We ran perturbation theory for the dielectric response (r2SCAN) on Br$_{3}$GeNa (Cc) and found that its clamped-ion dielectric constant ε$_{∞}$ for polaron modeling is 4.10.
We ran perturbation theory for the dielectric response (r2SCAN) on Br$_{5}$Ga$_{3}$Po$_{2}$ (P1) and found that its clamped-ion dielectric constant ε$_{∞}$ for polaron modeling is 5.04.
When KPSr (P$\bar{6}$2m) is calculated with perturbation theory for the dielectric response (r2SCAN), the clamped-ion dielectric constant ε$_{∞}$ for polaron modeling is 5.94.
When γ-CuI (F$\bar{4}$3m) is calculated with perturbation theory for the dielectric response (r2SCAN), the clamped-ion dielectric constant ε$_{∞}$ for polaron modeling is 5.76.
When GeHg$_{2}$Se$_{4}$ (I$\bar{4}$) is calculated with perturbation theory for the dielectric response (r2SCAN), the clamped-ion dielectric constant ε$_{∞}$ for polaron modeling is 9.43.
When NaO$_{2}$Tl (R$\bar{3}$m) is calculated with r²SCAN, the clamped-ion dielectric constant ε$_{∞}$ for polaron modeling is 4.70 and the static dielectric constant used in the polaron calculation is 13.3.
When LiCd2AsI2 (I-4m2) is calculated with perturbation theory for the dielectric response (r2SCAN), the clamped-ion dielectric constant ε$_{∞}$ for polaron modeling is 5.48.
We ran perturbation theory for the dielectric response (r2SCAN) on CsYTe2 (R-3m) and found that its clamped-ion dielectric constant ε$_{∞}$ for polaron modeling is 5.85.
When ClF$_{2}$GeNa (P2$_{1}$/m) is calculated with perturbation theory for the dielectric response (r2SCAN), the clamped-ion dielectric constant ε$_{∞}$ for polaron modeling is 2.98.
When SrY2Se4 (P2/m) is calculated with perturbation theory for the dielectric response (r2SCAN), the clamped-ion dielectric constant ε$_{∞}$ for polaron modeling is 5.51.
When CaMg$_{2}$P$_{2}$ (P$\bar{3}$m1) is calculated with perturbation theory for the dielectric response (r2SCAN), the clamped-ion dielectric constant ε$_{∞}$ for polaron modeling is 7.01.
We ran perturbation theory for the dielectric response (r2SCAN) on HgK$_{2}$Se$_{4}$Sn (I$\bar{4}$2m) and found that its clamped-ion dielectric constant ε$_{∞}$ for polaron modeling is 5.95.